Simulation summary

Calculations on the complex formed by a Hf-for-Ge substitution and a Hf-for-Ge substitution in alpha-quartz germanium dioxide (P3_121, no. 152) (charge +1, spin 1/2, about C1 symmetry, nucleus: O with 1 Ge at 1.73 Å and 1 Hf at 1.92 Å, 2.68 Å from the atom with the most spin) with HSE06 (remark: a lower, rearranged state exists) yield a principal component of A(¹⁷O) with the smallest absolute value of 2.92 MHz, a principal component of A(¹⁷O) with the second-largest magnitude of 3.24 MHz, a ¹⁷O A-tensor eigenvalue of largest magnitude of -16.7 MHz and a core spin-polarisation contribution to A_iso(¹⁷O) of 5.41 MHz.

With HSE06, we obtain for Y on Al's site next to Zn on Al's site in α-Al2O3 (R-3c) (charge +2, spin 3/2, about C1 symmetry, nucleus: O with 4 Al at 1.88 to 2.04 Å, 2.45 Å from the atom with the most spin) (remark: the ground state is unsure) a principal component of A(¹⁷O) with the smallest absolute value of 1.13 MHz, a principal component of A(¹⁷O) with the second-largest magnitude of 1.29 MHz, a ¹⁷O A-tensor eigenvalue of largest magnitude of -24.4 MHz and a core spin-polarisation contribution to A_iso(¹⁷O) of 7.11 MHz.

With HSE06, we obtain for the complex formed by a Hf-for-Y substitution and the O vacancy in cubic yttrium oxide (charge 0, spin 1/2, on the Y site with 6 O at a mean 2.28 Å, about C1 symmetry, nucleus: O with 4 Y at 2.23 to 2.26 Å, 2.24 Å from the atom with the most spin) a principal component of A(¹⁷O) with the smallest absolute value of -4.65 MHz, a principal component of A(¹⁷O) with the second-largest magnitude of -5.14 MHz, a ¹⁷O A-tensor eigenvalue of largest magnitude of -11.3 MHz and a core spin-polarisation contribution to A_iso(¹⁷O) of 1.48 MHz.

Calculations on a Cr-for-Hf substitution in HZO (Pc, no. 7) (polar orthorhombic phase, Hf and Zr in alternate (001) planes, charge 0, spin 1, about C1 symmetry, nucleus: O with 1 Cr at 1.96 Å, 1 Hf at 2.03 Å and 1 Zr at 2.15 Å, 1.96 Å from the atom with the most spin) with HSE06 yield a principal component of A(¹⁷O) with the smallest absolute value of 1.17 MHz, a principal component of A(¹⁷O) with the second-largest magnitude of -1.74 MHz, a ¹⁷O A-tensor eigenvalue of largest magnitude of 7.74 MHz and a core spin-polarisation contribution to A_iso(¹⁷O) of -0.04 MHz.

Calculations on the complex formed by a N-for-O substitution and a N-for-O substitution in periclase (magnesium oxide) (charge -1, spin 1/2, about D2h symmetry, nucleus: O with 6 Mg at 2.08 to 2.14 Å, 3.02 Å from the atom with the most spin, mean of 8 alike) with HSE06 yield a principal component of A(¹⁷O) with the smallest absolute value of 0.35 MHz, a principal component of A(¹⁷O) with the second-largest magnitude of 0.37 MHz, a ¹⁷O A-tensor eigenvalue of largest magnitude of -2.14 MHz and a core spin-polarisation contribution to A_iso(¹⁷O) of 0.52 MHz.

With HSE06, we obtain for the complex formed by a Si-for-Hf substitution and H in an interstitial position in hafnium oxide (Pca2_1, no. 29) (charge 0, spin 1/2, about C1 symmetry, nucleus: O with 1 Si at 1.66 Å and 2 Hf at 2.10 to 2.26 Å, 1.66 Å from the atom with the most spin) (remark: this charge is never the stable one; the electron may be partly the host's own) a principal component of A(¹⁷O) with the smallest absolute value of -29.3 MHz, a principal component of A(¹⁷O) with the second-largest magnitude of -29.8 MHz, a ¹⁷O A-tensor eigenvalue of largest magnitude of -56.3 MHz and a core spin-polarisation contribution to A_iso(¹⁷O) of 6.48 MHz.

With HSE06, we obtain for a Ti-for-La substitution in A-lanthanum oxide (charge +2, spin 1/2, about Cs symmetry, nucleus: O with 4 La at 2.37 to 2.44 Å, 2.96 Å from the atom with the most spin, mean of 2 alike) a principal component of A(¹⁷O) with the smallest absolute value of 1.19 MHz, a principal component of A(¹⁷O) with the second-largest magnitude of 1.30 MHz, a ¹⁷O A-tensor eigenvalue of largest magnitude of -9.02 MHz and a core spin-polarisation contribution to A_iso(¹⁷O) of 2.73 MHz.

With HSE06, we obtain for a Tc-for-Zn substitution in wurtzite zinc oxide (charge +3, spin 1, about C3v symmetry, nucleus: O with 1 Tc at 1.83 Å and 3 Zn at 2.13 to 2.24 Å, 1.83 Å from the atom with the most spin, mean of 3 alike) a principal component of A(¹⁷O) with the smallest absolute value of 3.99 MHz, a principal component of A(¹⁷O) with the second-largest magnitude of 7.61 MHz, a ¹⁷O A-tensor eigenvalue of largest magnitude of -20.7 MHz and a core spin-polarisation contribution to A_iso(¹⁷O) of 4.55 MHz.

With HSE06, we obtain for a Ca-for-Sn substitution in cassiterite (tin dioxide) (charge -1, spin 1/2, about Cs symmetry, nucleus: O with 2 Sn at 2.12 to 2.14 Å and 1 Ca at 2.37 Å, with the most spin) a principal component of A(¹⁷O) with the smallest absolute value of 80.1 MHz, a principal component of A(¹⁷O) with the second-largest magnitude of 84.2 MHz, a ¹⁷O A-tensor eigenvalue of largest magnitude of -311 MHz and a core spin-polarisation contribution to A_iso(¹⁷O) of 112 MHz.

With HSE06, we obtain for the complex formed by a Ti-for-Zr substitution and interstitial O in monoclinic zirconia (P2_1/c, no. 14) (charge +1, spin 1/2, about C1 symmetry, nucleus: O with 2 Zr at 2.06 to 2.08 Å and 1 Ti at 2.10 Å, 3.2 Å from the atom with the most spin) a principal component of A(¹⁷O) with the smallest absolute value of -1.24 MHz, a principal component of A(¹⁷O) with the second-largest magnitude of -1.53 MHz, a ¹⁷O A-tensor eigenvalue of largest magnitude of -10.0 MHz and a core spin-polarisation contribution to A_iso(¹⁷O) of 2.27 MHz.

With HSE06, we obtain for Re on Ti's site in tetragonal SrTiO3 (I4/mcm) (charge +2, spin 1/2, about C1 symmetry, nucleus: O with 1 Re at 1.96 Å, 1 Ti at 1.99 Å and 2 Sr at 2.73 to 2.80 Å, 1.96 Å from the atom with the most spin) (remark: some of the distortion may be the host's own) a principal component of A(¹⁷O) with the smallest absolute value of 7.35 MHz, a principal component of A(¹⁷O) with the second-largest magnitude of 7.75 MHz, a ¹⁷O A-tensor eigenvalue of largest magnitude of -20.5 MHz and a core spin-polarisation contribution to A_iso(¹⁷O) of 6.42 MHz.

With HSE06, we obtain for Ca on Ga's site next to a vacancy of O in beta-Ga2O3 (C2/m) (charge 0, spin 1/2, on the O site with 3 Ga at a mean 1.91 Å and the Ga site with 6 O at a mean 2.00 Å, about C1 symmetry, nucleus: O with 3 Ga at 1.86 to 1.92 Å, 3.5 Å from the atom with the most spin) (remark: this charge is never the stable one) a principal component of A(¹⁷O) with the smallest absolute value of -15.1 MHz, a principal component of A(¹⁷O) with the second-largest magnitude of -15.2 MHz, a ¹⁷O A-tensor eigenvalue of largest magnitude of -21.3 MHz and a core spin-polarisation contribution to A_iso(¹⁷O) of 1.19 MHz.